Computed values

Formula; Space group; System; Theory; Bulk modulus [GPa]
cubic Cd3Nb; #221; -; WC; 112
trigonal Cu5NiRh4; #156; -; MACE-MPA-0 (machine-learned potential); 176
tetragonal Al4Ti3Ru; #123; -; r²SCAN; 140
cubic perovskite cesium cadmium chloride; -; -; LDA; 42
tetragonal SrGeS2; #123; -; PBEsol; 62
monoclinic CdCu2SiSe3Te; #8; at 0.5 GPa; SevenNet-l3i5 (machine-learned potential); 58
trigonal ZnCd2Mg3Se6; #156; -; PBEsol; 51
monoclinic Ge5SnS5Se; #6; -; PET-OMat-S (machine-learned potential); 35